Computed values

α-cristobalite SiO$_2$(101) slab with single (Q3) silanols at a coverage of 4.9 nm⁻², Ta atom (bonded to 5 Br, and to O of the surface) of intact adsorbed TaBr5, coverage 0.61 per nm²
functional: r²SCAN on r²SCAN+rVV10 geometries
Bader charge of Ta (ground state): 2.30 e
Bader charge of Ta (with the core hole, counting its charge): 1.92 e
adsorbate's gain of Bader electrons with the core hole (which overstates the charge transfer): 0.13

HfZrO4 (Pc), N on O's site next to Y on Zr's site, an ordered alloy, in its lowest form at each charge
functional: HSE06
remark: not checked against measurements
change in formation energy at a hydrostatic volume change of -1.5% (charge +2, Fermi level at the valence band top): 236 meV
change in formation energy at a hydrostatic volume change of +1.5% (charge +2, Fermi level at the valence band top): -240 meV
change in formation energy at -2% biaxial strain in the (001) plane (charge +2, Fermi level at the valence band top): 482 meV
change in formation energy at +2% biaxial strain in the (001) plane (charge +2, Fermi level at the valence band top): -504 meV
change in formation energy at -1% strain under uniaxial stress along [100] (charge +2, Fermi level at the valence band top): 51 meV
change in formation energy at +1% strain under uniaxial stress along [100] (charge +2, Fermi level at the valence band top): -51 meV

Al$_2$O$_3$(0001) (α phase, hydroxylated, terminal OH: 5.1 nm⁻², bridging OH: 5.1 nm⁻²), Cl atom (bonded to Al of the surface) of reacted SiMe3Cl (split into C3H9Si (on O) and Cl (on Al)), coverage 0.73 per nm²
functional: r²SCAN+rVV10
remark: other products may be lower
bond length Cl-Al (to the surface): 2.13 Å
height above the adsorbate-free surface's top heavy atom: 0.4 Å

Ti$_2$AlC (P6$_3$/mmc), MAX-phase structure, in shear on (0001) along [2-1-10], other stresses relaxed
functional: PBEsol
remark: the same calculation in r2SCAN missed its lab check
ideal shear strength (first peak of the true stress): 10.8 GPa